First-principles data

r2SCAN on r2SCAN+rVV10 geometries gives a polar o-phase (Pca21) HfO2 (010) film with 6 layers of metal ions and vacuum on both sides (polar axis c, 2×1 cell, bare, doped with 2 Al for Hf and 1 O vacancy per 53 Å² cell, dopants in the second cation layer at the face with the higher vacuum level before doping) (remark: not checked against measurements) an Al solution energy referenced to α-Al2O3 and m-HfO2 of 0.463 eV per Al and a ΔE_vac(doped) − ΔE_vac(undoped), both taken as the originally higher-E_vac face minus the originally lower one of -0.39 eV.